DFT-HSE06 run on paralstonite BaCa(CO3)2, interstitial hydrogen atom (H_i) finished: (+/-) charge transition level above the VBM = 3.53 eV, (+/-) charge transition level below the CBM = 2.57 eV
DFT-HSE06 run on C8H11NO7 [#2], (10-1) face, outermost layer H, subsurface H2O, from the bulk band edges finished: electron affinity χ = 3.06 eV
DFT-HSE06 run on Sm(IO3)3·2H2O [#2], (010) face, outermost layer a half-occupied layer of O, subsurface a half-occupied layer of H, O, 2 H, a half-occupied layer of O and IO, from the bulk band edges (remark: 4f levels left out) finished: electron affinity χ = 3.60 eV
r2SCAN+rVV10 run on CaHI [#129], (001) face, outermost layer I, subsurface Ca finished: surface energy = 0.13 J/m^2
r2SCAN with HSE06 band edges run on BaPdSc2Se4 [#63], selenium vacancy (V_Se), Wyckoff 4c, x = 0, y = 0.45, z = 0.25, in the chemical potential limit that most favors the defect finished: charge-state +1 formation energy (EF at the VB maximum) = 0.97 eV, charge-state 0 formation energy (EF at the VB maximum) = 0.78 eV
DFT-r2SCAN run on MgAlBO4 [#62], (100) face, outermost layer Mg, subsurface 2 O, from the bulk band edges finished: electron affinity χ = -1.51 eV
DFT-r2SCAN run on Ru6ZnSi5 [#71], (100) face, outermost layer Ru6ZnSi5, subsurface Ru6ZnSi5 finished: half the trace of the surface stress tensor (tensile positive) = 4.2 N/m
r2SCAN with HSE06 band edges run on RbLiHfS3 [#63], niobium substitutional on hafnium (Nb_Hf) finished: no. of unpaired electrons for defect charge +1 = 0.00, no. of unpaired electrons for defect charge 0 = 1, no. of unpaired electrons for defect charge -1 = 2, no. of unpaired electrons for defect charge -2 = 3